DFT results

- (1 0 1) Sc$_5$Au$_4$In surface (space group P4/mmm), film thickness 13.2 Å: r²SCAN+SOC work function 3.69 eV
- Ni2ZnAl2 (space group P-3m1), (0001) surface, 14.6 Å film: MS-PBEl work function 4.27 eV
- (11$\bar{2}$0) MoRuGe surface (space group P$\bar{6}$m2), film thickness 8.4 Å: GGA-PBEsol work function 4.75 eV
- (1 0 0) Ba$_3$Pd$_2$Ga$_2$ surface (space group Immm), film thickness 6.5 Å: WC work function 1.91 eV
- (1 1 0) La$_2$NiGa$_6$ surface (space group Fm$\bar{3}$m), film thickness 9.4 Å: HSE work function 3.91 eV
- Mn2Ga3 (space group P4/m), (100) surface, 9.0 Å film: r²SCAN work function 4.36 eV
- YPd2ZnGa2 (space group P-3m1), (10-10) surface, 11.0 Å film: HSE work function 4.34 eV
- (1 0 0) YNiCuSi$_2$ surface (space group I$\bar{4}$m2), film thickness 5.9 Å: GGA-PBEsol work function 4.31 eV
- (11$\bar{2}$0) CaCu$_2$Al surface (space group R3m), film thickness 10.4 Å: MS-PBEl work function 3.64 eV
- Ir2Rh (space group P-3m1), (0001) surface, 19.8 Å film: r²SCAN work function 5.55 eV
- (1 1 0) Ca$_2$AuGa surface (space group Fm$\bar{3}$m), film thickness 10.2 Å: HSE work function 3.17 eV
- (1 0 0) Ti$_2$Co surface (space group I4/mcm), film thickness 8.7 Å: r²SCAN work function 2.75 eV